Calculated properties

According to r²SCAN, LaPt2Sc (Amm2, orthorhombic) has a density of states at the Fermi level with spin-orbit coupling of 0.59 per eV per atom and a cohesive energy with SOC of 5.70 eV/atom.

According to HSE06, F3FeK (Cmmm, orthorhombic) has a max abs(m) in Fe atomic spheres of 3.47 Bohr magnetons. Experimentally, F3FeK (perovskite, Pm-3m) has an ordered moment of 4.4 μB (for Fe, neutron diffraction).